DFT results

According to r2SCAN, a neutral O vacancy (Vac<sub>O</sub>) in ScVO<sub>3</sub> [Ibca, orthorhombic] (oxygen-rich environment) has a defect formation energy of 6.10 eV.

According to r2SCAN+rVV10, a neutral Ga vacancy in BaGaBi2 [C2/c] (Ga-rich) has a defect formation energy of 0.27 eV.

At the r2SCAN level, a neutral B vacancy (VB) in MgGaO(BO<sub>3</sub>) [Pnma, orthorhombic] (boron-rich environment) shows a defect formation energy of 9.36 eV.

According to r2SCAN, a neutral Fe vacancy (VFe) in L12 Fe<sub>3</sub>Ga [Pm-3m, cubic] (iron-rich environment) has a defect formation energy of 1.70 eV.